First-principles data

At the optB86b-vdW level, MgCo (space group P-6m2) shows a net magnetization of 0.60 μB/atom.
According to LDA (VWN), HfS2 (space group Pa-3) has a computed direct gap Eg,dir of 0.494 eV.
At the PET-OMat-S (machine-learned potential) level, IrZn (space group Pm-3m) shows an average volume per atom of 14.0 Å³ per atom.
According to DFT-r2SCAN, HfPbLa2O6 (space group R-3) (at p = 8 GPa) has an average electron effective mass of 1.29 m₀.
At the PET-OMat-S (machine-learned potential) level, MnMgC2O6 (space group R-3) shows an isotropic shear modulus μ (Hill approximation) of 52.44 GPa, a Young's modulus E in the Hill approximation of 133.5 GPa, an elastic stiffness coefficient c11 of 211.9 GPa, an elastic stiffness coefficient c12 of 70.09 GPa, an elastic stiffness coefficient c13 of 57.42 GPa and an elastic stiffness coefficient c33 of 122.1 GPa.
At the r2SCAN+rVV10 level, rhombohedral AlPrO3 shows a highest spin magnetic moment among all atomic sites of 1.843 μB.
At the DFT-PBEsol level, ScAlN2 (space group C2/m) (+3% biaxial strain in the (001) plane) shows a maximum distance from Sc to its first-shell neighbors of 2.257 Å and an out-of-plane strain ε⊥ for the (001) orientation of -1.781 %.
According to MACE-MPA-0 (machine-learned potential), Ge3Si (space group P3m1) has an enthalpy of formation of 0.01 eV/atom.
According to mBJ, MoWO6 (space group P4cc) (-1.5% (001) biaxial strain) has a directionally averaged hole effective mass (harmonic mean) of 1.355 m₀.
At the SevenNet-l3i5 (machine-learned potential) level, a sheet of Mn2AsPS6 (+1.5% biaxial strain in its plane) shows an E_strained − E_unstrained of 2.768 meV per atom and a mean normal membrane stress (tension positive) of 0.944 N/m.
According to DFT-HSE06, TiBrCl (space group P4/nmm) has a computed bandgap of 3.34 eV.
In experiments on unstrained GaPd5As (tetragonal, P4/mmm), a = 3.949, c = 6.876 Å. At the DFT-PBEsol level, GaPd5As (space group P4/mmm) (ε_[110] = +1%, uniaxial) shows an a-axis length of 3.949 Å, a lattice parameter c of 6.806 Å, a ρ_calc of 10.59 g/cm^3, a mean NN distance of 2.556 Å, a shortest Ga–neighbor distance in the first coordination shell of 2.738 Å and a maximum distance from Ga to its first-shell neighbors of 2.808 Å.
According to PBE+D3(BJ), HfSe2 (space group Pa-3) has an enthalpy of formation of -1.05 eV/atom.
According to DFT-PBE, PdCoFe2 (space group Cmcm) has a net magnetization of 1.85 μB/atom.
According to WC, Rb2NaSbI6 (space group P4/mmm) has an average volume per atom of 43.5 Å³ per atom.
According to PET-MAD-S 1.6+D3(BJ) (machine-learned potential), BiNaF4 (space group R-3m) has an enthalpy of formation of -2.74 eV/atom.